Simulation summary

1. Ba7NiW8O32 [P1]: B3LYP formation energy from the elements -2.8 eV atom⁻¹
2. Cr8Rh [I4/mmm]: DFT (r2SCAN) calculated density 7.25 g/cc, E_hull (compound itself excluded from the hull) 54 meV atom⁻¹, cohesive energy per atom 3.68 eV atom⁻¹, DOS at the Fermi level 0.64 per eV per atom
3. rucklidgeite (PbBi2Te4) [R-3m]: r²SCAN+rVV10 energy of exfoliation 18.7 meV/Å², E_exf (no vdW term) 4.05 meV/Å²
4. orthorhombic RbInH2 [#63]: G0W0@r²SCAN (with r²SCAN's spin-orbit coupling added) calculated Eg^dir (G0W0+SOC) 2.03 eV, calculated minimum direct gap minus fundamental gap from G0W0 with spin-orbit coupling 0.03 eV
5. monoclinic SrMn4O8 [#14]: DFT (r2SCAN) shear modulus G 59 GPa, tensile modulus 146 GPa
6. Hf2TiO6 [C2/m]: r²SCAN+U net magnetic moment μ 0.0 μ_B/atom
7. orthorhombic Sr2Si5N8 [#31]: r²SCANh formation energy from the elements -1.4 eV atom⁻¹
8. tetragonal YNi4P2 [#136], (211) facet: DFT (r2SCAN) ΔE_ads of undissociated NH3 at the r²SCAN level -1.20 eV
9. orthorhombic CuGePS [#29]: hybrid DFT (HSE06) calculated direct band gap 1.65 eV, calculated Eg (with SOC) 1.37 eV, calculated density 4.36 g/cc, E_hull (compound itself excluded from the hull) -11 meV atom⁻¹
10. orthorhombic Mg2Pd2Ga [#71], (112) facet: DFT (r2SCAN) surface energy σ 1.1 J/m^2
11. orthorhombic RbDyCdSe3 [#63]: r²SCAN+rVV10 calculated density 5.64 g/cc, E_hull (compound itself excluded from the hull) 21 meV atom⁻¹
12. monoclinic BiO2 [#15]: hybrid DFT (HSE06) formation energy from the elements -0.9 eV atom⁻¹
13. ZrTiInN [P-3m1], (01-11) surface: DFT (r2SCAN) surface energy σ 1.5 J/m^2
14. tetragonal NiPd3 [#139]: DFT (r2SCAN) calculated bandgap 0.0 eV
15. ferroelectric orthorhombic ZrO2, Fe_{Zr}: the study of a defect (r²SCAN, against HSE06's band edges) mid-gap defect formation energy in the most favourable chemical-potential limit 0.71 eV
16. Zr2CoNi [Amm2]: DFT (r2SCAN) formation energy from the elements -0.3 eV atom⁻¹